## a-InGaZnO<sub>4</sub> model prepared by cooling at 270 K/ps, O atom (of a hydroxyl; neighbours Ga at 1.86 Å (which has 4 O), In at 2.20 Å (5 O); H at 0.967 Å; 0.97 Å from the defect) at interstitial H (charge -1; as a hydroxyl; nearest metals Ga at 2.5 Å, In at 2.7 Å, Zn at 3.0 Å, In at 3.4 Å and In at 3.5 Å)
r2SCAN results
remark: such values missed their lab check; a learned potential made the glass; it may ionize in a larger cell; metals trap two of the electrons, and in HSE06 such forms are almost never as stable as charge +1; the sign means little, as η is near 1
¹⁷O quadrupole coupling constant (C_Q): 7.03 MHz
EFG tensor asymmetry: 0.97